HfTi3O8 (Immm), neutral vacancy on the O sublattice (site 2 of 3), 36-atom cell; r²SCAN; mean outward shift of the defect site's first shell of neighbours: 0.328 Å; largest shift of a host atom: 0.390 Å
Sr3LaFe4O12 (Im-3m), neutral vacancy on the Sr sublattice, 40-atom cell; r²SCAN; mean outward shift of the defect site's first shell of neighbours: 0.063 Å; largest shift of a host atom: 0.064 Å
TiMoSn (I4/mmm), neutral Sn vacancy, 30-atom cell; r²SCAN; mean outward shift of the defect site's first shell of neighbours: -0.029 Å; largest shift of a host atom: 0.263 Å
Ga8P5As3 (R3m), neutral As on the Ga site (site 2 of 8), 48-atom cell; r²SCAN; mean outward shift of the defect site's first shell of neighbours: 0.146 Å; largest shift of a host atom: 0.269 Å
La2TaNbO8 (C2), neutral O vacancy (site 2 of 4), 24-atom cell; HSE; mean outward shift of the defect site's first shell of neighbours: 0.022 Å; largest shift of a host atom: 0.147 Å
GeCr2VSe6 (R3), neutral vacancy on the vanadium sublattice, 40-atom cell; r²SCAN; mean outward shift of the defect site's first shell of neighbours: -0.021 Å; largest shift of a host atom: 0.249 Å
SrRh4Ga6 (P-6m2), neutral Ga vacancy (5-fold site), 33-atom cell; GGA-PBEsol; mean outward shift of the defect site's first shell of neighbours: -0.029 Å; largest shift of a host atom: 0.097 Å
TiMnFe4 (F-43m), neutral vacancy on the Mn sublattice, 24-atom cell; GGA-PBEsol (remark: doubtful); mean outward shift of the defect site's first shell of neighbours: -0.012 Å; largest shift of a host atom: 0.050 Å
SrYAgSTe2 (Cmcm), neutral Ag on the Y site, 36-atom cell; r²SCAN; mean outward shift of the defect site's first shell of neighbours: -0.052 Å; largest shift of a host atom: 0.330 Å
CaY2ZrAs4 (P2/m), neutral Ca on the Zr site, 32-atom cell; r²SCAN; mean outward shift of the defect site's first shell of neighbours: 0.137 Å; largest shift of a host atom: 0.144 Å
La6SiP2S3 (C2/m), neutral vacancy on the P sublattice, 36-atom cell; r²SCAN; mean outward shift of the defect site's first shell of neighbours: 0.071 Å; largest shift of a host atom: 0.079 Å
Nb4Ir3Rh (Pmmm), neutral vacancy on the Ir sublattice (next to 2 Ir, 8 Nb and 2 Rh), 32-atom cell; r²SCAN; mean outward shift of the defect site's first shell of neighbours: -0.009 Å; largest shift of a host atom: 0.072 Å
Pd6Sn2Te (P-62m), neutral vacancy on the Sn sublattice, 27-atom cell; r²SCAN; mean outward shift of the defect site's first shell of neighbours: -0.075 Å; largest shift of a host atom: 0.411 Å
Hf2RuGe2 (P4/mbm), neutral vacancy on the Hf sublattice, 30-atom cell; r²SCAN; mean outward shift of the defect site's first shell of neighbours: -0.020 Å; largest shift of a host atom: 0.255 Å
Ga2Al3BN6 (R3), neutral vacancy on the Al sublattice, 48-atom cell; HSE; mean outward shift of the defect site's first shell of neighbours: 0.147 Å; largest shift of a host atom: 0.252 Å
Zr3InCN (P-3m1), neutral Zr vacancy (next to 3 C), 36-atom cell; r²SCAN; mean outward shift of the defect site's first shell of neighbours: 0.165 Å; largest shift of a host atom: 0.168 Å